Simulation summary

Sn5Se7 in P21/m | HSE06 | computed Eg (direct): 0.78 eV